- V_O near the nitrided SiO₂/polar-face 4H-SiC interface, 3.9 Å into the amorphous SiO2 from interface 1, the Si face, (0001), of 4H-SiC against nitrided SiO2, at a site bonded to 2 Si: TASK (remark: one site in one model; shallow levels aren't counted) equilibrium defect charge for any Fermi-level position in the band gap of 4H-SiC 0.00 e